Simulation summary

With r2SCAN, we obtain for SrMnIrP2 (space group I-4m2) a sizes of spin moments (with spin-orbit coupling, Mn) of 2.99 μB.
With r²SCAN+U+rVV10, we obtain for the thallium manganese iodide TlMn3I8 (space group R-3m) a sizes of spin moments (with spin-orbit coupling, Mn) of 4.63 μB and a net spin moment (with spin-orbit coupling) of 14.53 μB per formula unit.
With r2SCAN, we obtain for VPd3Pt4 intermetallic (space group C2/m) a sizes of spin moments (with spin-orbit coupling, V) of 0.70 μB.
Calculations on the manganese hafnium tantalum oxide Mn2HfTaO8 (space group Cmmm) with r²SCAN+U yield a sizes of spin moments (with spin-orbit coupling, Mn) of 3.07 μB.
With r²SCAN+rVV10, we obtain for the cesium lithium plutonium sulfide Cs3LiPu2S6 (space group C2/m) a sizes of spin moments (with spin-orbit coupling, Pu) of 3.82 μB and a net spin moment (with spin-orbit coupling) of 7.72 μB per formula unit.
With r2SCAN, we obtain for the barium plutonium ruthenium oxide Ba2PuRuO6 (space group Fm-3m) a sizes of spin moments (with spin-orbit coupling, Pu) of 3.23 μB, a sizes of spin moments (with spin-orbit coupling, Ru) of 1.03 μB and a net spin moment (with spin-orbit coupling) of 1.86 μB per formula unit.
Calculations on the potassium osmium bromide KOsBr6 (space group C2/c) with r²SCAN+rVV10 yield a sizes of spin moments (with spin-orbit coupling, Os) of 1.59 μB.
With r2SCAN, we obtain for TiMnCo2Ir2Al2 (space group P-4m2) a sizes of spin moments (with spin-orbit coupling, Ti) of 0.31 μB, a sizes of spin moments (with spin-orbit coupling, Mn) of 3.38 μB, a sizes of spin moments (with spin-orbit coupling, Co) of 1.24 μB and a net spin moment (with spin-orbit coupling) of 5.05 μB per formula unit.